Simulation summary

Crystal, Space group, Method, Remark, Mean distance from the Nb site to its 6 nearest neighbours [Å]
monoclinic C6Nb5Zr, "C2/m, no. 12", DFT-r2SCAN, -, 2.254
monoclinic NbO4Ta, "P21/c, no. 14", DFT-PBE, -, 2.111
monoclinic Nb3S7TaTe, "Cm, no. 8", r2SCAN+D3(BJ), -, 2.529
monoclinic AlNbO8Sr4, "C2/m, no. 12", DFT-PBE, -, 1.984
monoclinic HfNbO4, "C2/m, no. 12", DFT-r2SCAN, -, 2.068
monoclinic Hf5N6Nb, "P2/m, no. 10", DFT-PBEsol, -, 2.262
monoclinic HfNb2O8Zr, "Pm, no. 6", DFT-PBE, -, 2.075
tetragonal NbO6Sr2Ti, "I4/m, no. 87", DFT-PBE, doubtful, 2.015
monoclinic NbS3SeW, "Cm, no. 8", PBE+D3(BJ), -, 2.483
monoclinic Li2NbO2, "C2/m, no. 12", DFT-PBEsol, -, 2.290
monoclinic C2NbTa, "C2/m, no. 12", DFT-r2SCAN, -, 2.245
monoclinic Nb2ReWZr2, "C2/m, no. 12", DFT-PBEsol, -, 2.714
monoclinic NbPtS2Se2, "P2/m, no. 10", PBE+D3(BJ), -, 2.516
NbPt3S4Se4, P2/m, rVV10, -, 2.632
Hf2ZrNbO8, P2, DFT-r2SCAN, -, 2.046